Calculated properties

- Na2TaSBr5 (I4mm): TASK calculated lowest direct bandgap 2.517 eV
- 8H-SiC (P63mc): GLLB-SC calculated lowest direct bandgap 4.106 eV; vs experiment: SiC (cubic, F-43m): smallest direct gap = 6.0 eV (300 K)
- Pb5S2Te3 (C2/m): B3LYP calculated lowest direct bandgap 1.537 eV
- Sn3Be3Se4Te2 (#156): r2SCANh calculated lowest direct bandgap 1.335 eV
- TiSiC2 (#160): hybrid DFT (HSE06) calculated lowest direct bandgap 2.198 eV
- LuScGe2O7 (#5): DFT (r2SCAN) calculated lowest direct bandgap 4.766 eV
- cotunnite-type CaH2 (Pnma): DD-PBE0 calculated lowest direct bandgap 5.410 eV
- aluminum monoxycarbide (#115): DFT (PBEsol) calculated lowest direct bandgap 1.256 eV